HSE06 predicts that Ag2SnTe2S (Cmc21, No. 36) has a theoretical band gap E_g of 0.6 eV.